Computed values

cluster of 4 bismuth atoms on a (0001)-oriented 4H-SiC substrate passivated with one H per uppermost Si atom, prior to any reaction with the substrate; rev-vdW-DF2 (remark: the same calculation in r2SCAN+rVV10 missed its lab check); E(heaped or upright) − E(flat-lying) -1.66 eV
3-atom Bi cluster on the β-Si3N4(10-10) surface terminated by 4.5 NH2 and 4.5 NH per nm², prior to any reaction with the substrate; r²SCAN+rVV10 (remark: this method missed its lab check); E(heaped or upright) − E(flat-lying) -0.12 eV
a 5-atom Ni cluster on bare RuO2(110), unreacted with the surface; r²SCAN+rVV10 (remark: this method missed its lab check; the slab's magnetism may be an artefact); E(heaped or upright) − E(flat-lying) -0.03 eV
a 2-atom Rh cluster on α-cristobalite SiO2(101) with 4.9 NH2 per nm², unreacted with the surface; rev-vdW-DF2 (remark: the same calculation in r2SCAN+rVV10 missed its lab check; may include a change of the surface itself; an atom lies within the surface; the surface is metastable, as it has a lower form); E(heaped or upright) − E(flat-lying) 0.96 eV
RuAl(110)-supported Ag_6 cluster (bare support), prior to any reaction with the substrate; RPBE (remark: the same calculation in r2SCAN+rVV10 missed its lab check; a larger cell may hold a lower, longer shape); E(heaped or upright) − E(flat-lying) 0.45 eV
4-atom Re cluster on a free-standing MoS2 monolayer with 1/16 of the top-layer S atoms removed, prior to any reaction with the substrate; DFT (PBEsol) (remark: the same calculation in r2SCAN+rVV10 missed its lab check; rests on an intact structure that is metastable against reacting with the surface; the flat form isn't level); E(heaped or upright) − E(flat-lying) -1.85 eV